DFT results

orthorhombic SrCuO2 by an independent-particle absorption spectrum (r2SCAN+U) -> limiting solar efficiency of a film 100 nm thick 21.1 %